beta-cupric pyrophosphate(001) surface [C2/m, #12], top layer a half layer of Cu, then 2 O
functional: r2SCAN
lowest empty surface level below the bottom of the conduction band: 0.16 eV
direction-averaged surface stress (tensile positive): -1.5 N/m

monoclinic TeSeO4(150) surface [Cc, #9], top layer Se, then O
functional: r2SCAN
lowest empty surface level below the bottom of the conduction band: 0.12 eV
direction-averaged surface stress (tensile positive): 0.2 N/m